First-principles data

Formula, Symmetry, System, Theory, Remark, Result
Ir, Fm-3m, "Al-F pair (Al on Ir's site and F off-centre on a vacant Ir site), 108-site supercell, 4.23 Å apart, on lattice sites 3.85 Å apart, sharing no host neighbours, F beside 3 Ir", r2SCAN, -, relaxation volume difference ΔΩ_rel (pair minus sum of isolated defects) 0.2 Å³; maximum displacement d_max of the host atoms 0.07 Å; q_Bader(Al) 2.24 e; minimum Al-Ir distance 2.70 Å; off-center displacement of Al 0.02 Å; q_Bader(F) -0.65 e
free-standing (101) slab of polar orthorhombic (Pca21) HfO₂ with 6 cation layers, -, "P along c, adsorption of 1 OH⁻ on the P+ surface and 1 H⁺ on the P− surface per 36 Å²", one-shot HSE06 on r2SCAN+rVV10 orbitals and geometries, not checked against measurements; the bare film is only metastable, "H₂O adsorption energy per pair of charges placed on the faces, relative to the clean slab (negative if exothermic) -3.089 eV"
interstitial H in amorphous Ga-Zn oxide (Ga:Zn = 1:5), -, -, HSE06 (relaxed in HSE06), a learned potential made the glass; not checked against measurements; the RPA puts such levels lower in energy, "between-sample standard deviation of the +1/-1 thermodynamic transition level, with each charge state at its energetically most favorable site and the -1 state restricted to the hydride 0.14 eV"
hafnium zirconium oxide HfZrO₄, No. 7, "Mg-W pair (Mg(Hf)–W(Hf)), polar orthorhombic phase, Hf and Zr in alternate (001) planes, charge -1, spin 1/2, about C1 symmetry, nucleus: Zr with 7 O at 2.02 to 2.26 Å, 3.44 Å from the atom with the most spin", PBEsol on HSE06 geometries, hardly checked against measurements for such a metal; the isotropic part is numerically unsure by about 3 MHz; the isotropic part lacks core polarization, isotropic ⁹¹Zr HFCC -16.6 MHz
gas-phase oxidative addition Mo(EtCp)2 + HCl → MoH(EtCp)2Cl, -, -, ωB97X-D3(BJ), -, ΔS of reaction at 1 bar and 298 K -169.5 J/(mol K); ΣZPE(products) − ΣZPE(reactants) 17.2 kJ mol⁻¹
"otherwise clean Si(001)-2×1, with its top layer of Ge", -, "band of the Si-H stretch of SiH bonded to two Ge and Si (one mode per cell) at the reacting site after the step SiH2* → SiH* + H* (bridging neighbouring atoms of two dimers in one row (Ge and Ge)), 2.4 nm² cell", PBEsol, not checked against measurements; the product may have lower forms, infrared band strength per cell for out-of-plane polarisation 1.6 km/mol
reconstructed a-Al₂O₃ surface with F, -, "one impact of a neutral 25 eV Ar atom, normally incident, aimed 1.32 Å from F at height 0.7 Å and 1.45 Å from Al at depth 0.5 Å, substrate temperature 0 K, depths relative to the highest substrate atom, negative above it", r2SCAN molecular dynamics, "one trajectory, not a mean; a learned potential made the glass", projectile nearest-neighbour distance after 37 fs 1.81 Å; projectile nearest-neighbour distance after 42.1 fs 1.95 Å; projectile nearest-neighbour distance after 72.7 fs 2.27 Å; projectile nearest-neighbour distance after 108.1 fs 2.38 Å; projectile nearest-neighbour distance after 122.8 fs 2.69 Å; projectile nearest-neighbour distance after 153.3 fs 3.63 Å
wurtzite (B4) ZnO with a bare (101̄0) surface, -, "surface Zn atom (bonded to 3 O, and to O of the adsorbate; level with the adsorbate-free surface's top heavy atom; Zn-O 1.90 to 1.99 Å, Zn-adsorbate O 1.98 Å) beside reacted HCOOH (split into CHO2 (on Zn) and H (on O)), adsorption density 0.75 nm⁻²", r2SCAN ΔSCF on r2SCAN+rVV10 geometries, other products may be lower, Zn 2p3/2 binding energy shift relative to the substrate peak 0.02 eV; initial-state contribution to the substrate-referenced zinc 2p3/2 binding-energy shift -0.21 eV; Zn 2p3/2 core-level shift from the substrate line (final-state part only) 0.23 eV
reaction [La(H₂PO₄)(H₂O)₈]²⁺ + H₂PO₄⁻ ⇌ [La(H₂PO₄)₂(H₂O)₇]⁺ + H₂O in aqueous solution, -, "ligand, in any protonation state: phosphate", LC-ωPBE-D3(BJ)/SMD//B3LYP-D4 with no outer waters, the same calculation in ωB97M-V/SMD missed its lab check; the method's mean absolute error on like measurements is 10.4 log units, log K for binding at 25 °C 5.7
MoC, P-6m2, interstitial Mg, optB86b-vdW on r2SCAN geometries, not checked against measurements, Mg defect formation energy (reference: elemental bulk Mg) 7.87 eV
bare GaN(10-10), -, "reaction TiCl4 → TiCl3* + Cl* (dissociative adsorption), 0.99 nm² cell", r2SCAN+rVV10, this method missed its lab check on barriers; a higher saddle may lie on the way; other bonds change too; the saddle covers only a later part of the step, forward barrier relative to the initial state of the path 0.05 eV; energy of the transition state with respect to the infinitely separated reactants -3.24 eV
otherwise clean GaSb(110), -, "reaction AsH2* → AsH* + H* (decomposition of an adsorbed fragment; the group's H moves to a surface Sb atom that is three or more bonds from its site, and its As atom bonds to a surface Ga atom that is two bonds from its site) at two bonded surface atoms (Ga-AsH2 and Sb-H), 1.58 nm² cell", r2SCAN+rVV10, this method missed its lab check on barriers; the surface rearranged as it relaxed, activation energy 1.57 eV; reverse activation barrier Ea(rev) 0.19 eV
amorphous 2:1:1 indium-gallium-zinc oxide, -, "In atom (neighbours O at 2.04, 2.09, 2.30 and 2.37 Å; H at 1.73 Å; nearest metal In at 3.34 Å; 1.73 Å from the defect) at an O vacancy holding two H (charge 0; as two H on metals; the missing O was bonded to 3 In; nearest metals In at 1.9 Å, In at 2.1 Å, In at 2.3 Å, In at 3.1 Å and Ga at 3.4 Å)", HSE06 on r2SCAN geometries, "such values missed their lab check, which had only other elements; a learned potential made the glass", ¹¹⁵In quadrupolar coupling constant C_Q -398 MHz; asymmetry ηQ of the quadrupole coupling tensor 0.85
"hydrogenated amorphous silicon carbide (a-SiC:H, 42 at.% H, Si₄₀C₄₄H₆₀ cell)", -, "reaction Si-C + HCl → Si-Cl + H-C of one molecule with one Si-C bond, at a representative 1.88 Å Si–C bond, with the attacked Si coordinated by 4 C, and the leaving C by 2 H and 2 Si at 107°, 108° and 111° to that bond", r2SCAN on r2SCAN+rVV10 geometries, "barely checked against measurements; the glass is a bond-switching model; probably about 0.2 eV too low, to judge by coupled cluster on molecules", saddle-point energy (isolated molecule + pristine glass taken as zero) 2.35 eV; activation barrier ΔE‡ referenced to the molecule's most stable precursor state at the bond 2.40 eV
intermediate minimum on the potential energy surface for the gas-phase oxidative addition W(CO)₅ + PH₃ → WH(PH₂)(CO)₅, -, "singlet state, old and new bonds both present", PBE0-D3(BJ)//ωB97X-D3(BJ), not checked against measurements, ΔH(298 K) relative to separated reactants -78.3 kJ mol⁻¹
c-BN, -, "Cr atom occupying a B lattice site (Cr(B)), charge -2, spin 5/2, about Td symmetry, nucleus: N with 3 B at 1.48 Å and 1 Cr at 1.88 Å, 1.88 Å from the atom with the most spin, mean of 4 alike", r2SCAN on HSE06 geometries, -, quadrupolar coupling constant CQ for nitrogen-14 -2.90 MHz; local spin population from Voronoi analysis 0.080 electrons
bare Cu2O(111), -, "etch step COF2(g) → COF (on 1 Cu and 1 O) + F (on 2 Cu), with the surface's Cu-Cu formed, and Cu-Cu, Cu-Cu, Cu-O and Cu-O parted (COF2 breaking its C-F bond), 1.24 nm² cell", r2SCAN+rVV10, "the path starts from an adduct; the reference surface relaxed to a lower form; the saddle covers only a later part of the step; the surface is metastable, as it has a lower form", ZPE(TS) − ZPE(adsorbed state) -0.02 eV
gaseous AlMeI2, -, name: diiodo(methyl)aluminium, binary-encounter-Bethe (BEB) theory on G0W0 levels//ωB97X-D3(BJ), not checked against measurements, electron collisional ionisation rate coefficient in a Maxwellian plasma with kT_e = 2 eV 7.9e-16 m³/s; electron collisional ionisation rate coefficient in a Maxwellian plasma with kT_e = 3 eV 5.9e-15 m³/s; electron collisional ionisation rate coefficient in a Maxwellian plasma with kT_e = 5 eV 3.4e-14 m³/s; electron collisional ionisation rate coefficient in a Maxwellian plasma with kT_e = 10 eV 1.5e-13 m³/s
gaseous GaMe3(PH3), -, name: trimethyl(phosphine)gallium, binary-encounter-Bethe (BEB) theory on G0W0 levels//ωB97X-D3(BJ), not checked against measurements, electron energy at the peak of the ionisation cross section 68 eV
monoclinic ZrO₂, -, "Mg-Ta pair (Mg(Zr)–Ta(Zr)), charge 0, spin 1/2, about C1 symmetry, nucleus: Mg with 6 O at 2.08 to 2.24 Å, part of the defect, 2.18 Å from the atom with the most spin", DD-PBE0 on HSE06 geometries, this charge is never the stable one; the isotropic part lacks core polarization, ²⁵Mg isotropic hyperfine coupling constant 2.11 MHz; ²⁵Mg axial hyperfine parameter b (A∥ = a + 2b) -0.26 MHz
amorphous 1:1:2 indium-gallium-zinc oxide, -, "O atom (of a hydroxyl; neighbours Zn at 1.98 Å (which has 4 O), In at 2.27 Å (5 O), In at 2.31 Å (5 O); H at 0.988 Å; 0.99 Å from the defect) at two interstitial H from a split H2 (charge 0; as one H on metal and a hydroxyl; the metals nearest to either H are Zn at 1.6 Å, Zn at 2.5 Å, In at 2.6 Å, In at 2.6 Å and In at 2.8 Å)", HSE06 ΔSCF on r2SCAN geometries, a learned potential made the glass, O 1s core-level binding energy shift relative to the O average in the defect-free film 0.98 eV
exchange reaction HfI₄(g) + SiH₂Cl₂(g) → HfHI₃(g) + SiHCl₂I(g), -, -, r2SCAN-D4//ωB97X-D3(BJ), not checked against measurements, reaction enthalpy ΔHr (298 K) 115.8 kJ mol⁻¹
"hydroxylated MgO(111), with 13.1 bridging OH per nm²", -, "reaction O-Mg(C5H5)* + O3 → O-Mg(C5H5O3)* (oxidant's insertion; following O-H* + MgCp2 → O-Mg(C5H5)* + CpH; the grafted Mg is bonded to one O and two OH of the surface), 0.91 nm² cell", ωB97M-V//r2SCAN+rVV10, not checked against measurements, E_rxn (product vs. separated reactants) -1.45 eV
"coherent, periodic (110) multilayer of perovskite-phase SrTiO₃ and CaTiO₃", -, "3 and 1 cation planes in turn, stress-free, space group Pnc2", r2SCAN+rVV10, not checked against measurements, max. O displacement from ideal site 0.33 Å
4H-SiC, -, "Ag atom occupying a Si lattice site (Ag(Si)), 4H polytype, charge -2, spin 1/2, on the hexagonal site of Si, about C1 symmetry, nucleus: Ag with 4 C at 2.14 to 2.16 Å, part of the defect, 2.15 Å from the atom with the most spin", PBEsol on HSE06 geometries, "transition-metal guests' couplings missed their lab check; the orbital term is left out, and may be large", ¹⁰⁷Ag dipolar hyperfine coupling T (A∥ = a_iso + 2T) -18.2 MHz
Al(N(CH3)2)2 adsorbed on Al-terminated D023-ZrAl3(110), -, -, optB88-vdW//rev-vdW-DF2, the same calculation in rev-vdW-DF2 missed its lab check, "E_form using solid Al and CH₄, NH₃ and H₂ gases as references 0.88 eV"
Cu-for-Si substitution at the coincidence interface of Ti(0001) on tetragonal MoSi₂(110), -, "0.71 nm² of interface per solute atom, supercell with 4:9 surface cells, rotation angle 0.1°, in-plane strains in Ti of 2.8% and 2.5%", PBEsol, "not checked against measurements; an idealized interface, with no sites tried inside the Ti; a lower structure may exist; a lower, rearranged form isn't counted", energy change on moving the solute from a substitutional site in bulk MoSi₂ to the most stable segregation site 0.06 eV
the transition state for diffusion of Si into the Pt(111) surface, -, "2.1 Si atoms/nm², between its most stable site on the surface and that up to 2.15 Å deep", rev-vdW-DF2, the saddle leads to a state with a displaced host atom, maximum host-atom displacement Δr_max 1.67 Å; energy cost of distorting the host lattice 2.63 eV
a-Si₃N₄ with 4.3 NH₂/nm² and 4.3 NH/nm², -, "etch step (*N)SiF3 + HF(g) → *NH + SiF4(g) (HF breaking the last Si-N back bond, with a neighbouring group of the surface as the proton's relay; once the site has reacted with 2 HF), Si site with initial Si-F bond lengths of 1.57, 1.58 and 1.59 Å and Si-N of 1.68 Å, cleavage of the 1.68 Å bond, 1.16 nm² surface cell", r2SCAN+rVV10, "its edge-sharing tetrahedra may be unusually reactive; one patch of a glass that a learned potential made; one site of one small amorphous model; the reference surface relaxed to a lower form; the surface is metastable, as it has a lower form", "length of the shorter of the two N-H bonds formed, in the product 1.01 Å; length of the new N-H bond in the product, longer of two 1.03 Å"
As₂Se₃ (amorphous), -, "reaction As-Se + HF → As-F + H-Se of one molecule with one As-Se bond, single typical site: bond length 2.41 Å, As under attack with 3 Se neighbors, departing Se with 2 As neighbors and a bond angle of 94°", r2SCAN+rVV10, this method missed its lab check on reaction energies; a learned potential made the glass, "energy change on reaction, starting from the free gas and the gas-free glass (negative when favoured) 0.43 eV"
"Al₂O₃-covered, arsenic-terminated GaAs(001)", -, "As dangling bond (backed by two Ga and one Al) (charge +1; 1.0 Å into the GaAs from the interface; nearest its centre are As at 0.0 Å, As at 2.5 Å and Ga at 2.5 Å) in a stack", PBEsol on HSE06 geometries, atoms' shifts narrowly missed their lab check; one small model of the interface, "defect-induced O 1s core-level binding energy shift (initial-state approximation, single atom at 3.4 Å from the defect centre, lower-valued of 2 groups there) 0.23 eV; defect-induced initial-state O 1s binding-energy shift for one atom 3.4 Å from the defect center (higher-valued of 2 site types at that distance) 0.31 eV; defect-induced Al 2p core-level binding-energy shift without final-state effects, for an individual atom 3.8 Å from the defect centre 0.33 eV; defect-induced As 3d core-level binding-energy shift without final-state effects, for an individual atom 3.8 Å from the defect centre 0.17 eV; mean initial-state As 3d core-level shift (CLS) in binding energy due to the defect for 2 atoms at 3.9 Å from its centre 0.18 eV; defect-induced Ga 2p core-level binding-energy shift without final-state effects, for an individual atom 3.9 Å from the defect centre 0.31 eV"
amorphous 1:3:6 indium-gallium-zinc oxide, -, "O atom (bonded to 4 Zn; 3.11 Å from the defect) at an O vacancy (charge 0; the missing O was bonded to 1 In, 1 Ga and 2 Zn; nearest metals Zn at 1.6 Å, Zn at 1.7 Å, In at 2.2 Å, Ga at 2.4 Å and Zn at 2.8 Å)", LAK on r2SCAN geometries, such values missed their lab check; a learned potential made the glass, ¹⁷O C_Q 2.83 MHz